DFT results

Crystal; Space group; Functional; Result
TiNbAl6; Cmmm; MACE-MPA-0 (machine-learned potential); "shear modulus (Hill average) 100.2 GPa; Young's modulus (Hill average) 243.2 GPa; Poisson's ratio (Hill average) 0.214; longitudinal speed of sound in a polycrystal 8.240 km/s; transverse speed of sound in a polycrystal 4.972 km/s; elastic Debye temperature 656.4 K"
Nb2Pb; I4/mmm; PET-OMat-S (machine-learned potential); "shear modulus (Hill average) 61.30 GPa; Young's modulus (Hill average) 158.9 GPa; elastic constant C11 199.3 GPa; elastic constant C12 122.6 GPa; elastic constant C13 84.13 GPa; elastic constant C33 193.8 GPa"
Ga2B4As3Sb3; P3m1; PET-OMat-S (machine-learned potential); "shear modulus (Hill average) 58.82 GPa; Young's modulus (Hill average) 143.0 GPa; elastic constant C11 166.9 GPa; elastic constant C12 40.90 GPa; elastic constant C13 36.67 GPa; elastic constant C33 194.5 GPa"
ZrRuAl; P-62m; PET-OMat-S (machine-learned potential); "shear modulus (Hill average) 50.82 GPa; Young's modulus (Hill average) 136.8 GPa; elastic constant C11 204.3 GPa; elastic constant C12 127.0 GPa; elastic constant C13 116.9 GPa; elastic constant C33 199.7 GPa"
Na2MgZnSTe2; Cm; PET-OMAD-S (machine-learned potential); "shear modulus (Hill average) 9.45 GPa; Young's modulus (Hill average) 24.96 GPa; Poisson's ratio (Hill average) 0.321; longitudinal speed of sound in a polycrystal 3.082 km/s; transverse speed of sound in a polycrystal 1.584 km/s; elastic Debye temperature 176.8 K"
Cs2RbKS2; P-4m2; PBEsol; "shear modulus (Hill average) 6.04 GPa; Young's modulus (Hill average) 16.19 GPa; elastic constant C11 24.63 GPa; elastic constant C12 15.56 GPa; elastic constant C13 10.48 GPa; elastic constant C33 29.54 GPa"
Mg2SnSiO6; R3; r2SCAN; "shear modulus (Hill average) 104.5 GPa; Young's modulus (Hill average) 262.4 GPa; highest zone-centre vibration of the computed cell 715.5 cm⁻¹; energy of mixing from MgSiO3 and MgSnO3 in the R-3 structure 36.81 meV/atom; Poisson's ratio (Hill average) 0.255; longitudinal speed of sound in a polycrystal 8.076 km/s"
KInO2; P6_3/mmc; N12; "shear modulus (Hill average) 49.37 GPa; Young's modulus (Hill average) 126.4 GPa; elastic constant C11 190.2 GPa; elastic constant C12 73.44 GPa; elastic constant C13 43.52 GPa"
Al6P3As2Sb; Pmm2; PBEsol; "shear modulus (Hill average) 39.79 GPa; Young's modulus (Hill average) 101.5 GPa; Poisson's ratio (Hill average) 0.275; Vickers hardness (empirical estimate) 6.009 GPa; longitudinal speed of sound in a polycrystal 6.298 km/s"
Li2Bi2O2SSe; P4mm; rVV10; "shear modulus (Hill average) 31.04 GPa; Young's modulus (Hill average) 80.35 GPa; elastic constant C11 130.0 GPa; elastic constant C12 52.29 GPa; elastic constant C13 38.40 GPa"
Rh3In4; R-3m; MACE-MPA-0 (machine-learned potential); "shear modulus (Hill average) 47.71 GPa; Young's modulus (Hill average) 124.5 GPa; elastic constant C11 179.0 GPa; elastic constant C12 80.87 GPa; elastic constant C13 64.78 GPa; elastic constant C33 180.7 GPa"
Ga3Al2AsN2P2; Cm; PET-OMAD-S (machine-learned potential); "shear modulus (Hill average) 56.46 GPa; Young's modulus (Hill average) 143.5 GPa; Poisson's ratio (Hill average) 0.271; Vickers hardness (empirical estimate) 8.525 GPa; longitudinal speed of sound in a polycrystal 6.427 km/s; transverse speed of sound in a polycrystal 3.602 km/s"